Task: estimate the RPBE//rev-vdW-DF2 result for the reaction SiHCl3* → SiHCl2* + Cl* on Si-terminated Mo3Si(110) precovered with 3.7 N(CH3)2 per nm² (1.35 nm² cell) (remark: the barrier may be too high, as the path starts above the reactants' lowest state; the search may have missed a lower arrangement of the layer; a lower path may have been missed; DFT didn't follow the whole path).
Answer: E_TS − E(gas-phase reactant) 2.45 eV